alpha-quartz O2Si, Pt at an interstitial site, charge +1, spin 1/2, about C2 symmetry, nucleus: O with 2 Si at 1.61 to 1.63 Å, 2.67 Å from the atom with the most spin, mean of 2 alike by PBEsol on HSE06 geometries -> isotropic hyperfine parameter a for ¹⁷O -23.6 MHz, ¹⁷O axial hyperfine parameter b with A∥ = a + 2b -3.85 MHz, eQV_zz/h at the ¹⁷O nucleus -5.26 MHz, Voronoi spin population of the atom 0.029 electrons
monoclinic HfO2 (P21/c), Ni substituting for Hf, charge 0, spin 1, about C1 symmetry, nucleus: O with 1 Ni at 2.18 Å and 2 Hf at 2.21 to 2.25 Å, 2.18 Å from the atom with the most spin by HSE06 (remark: the ground state is unsure) -> isotropic hyperfine parameter a for ¹⁷O -46.1 MHz, ¹⁷O axial hyperfine parameter b with A∥ = a + 2b -63.3 MHz, eQV_zz/h at the ¹⁷O nucleus -14.9 MHz, electric field gradient asymmetry parameter 0.17, Voronoi spin population of the atom 0.948 electrons, local s-channel spin population (PAW-sphere projection) 0.018 electrons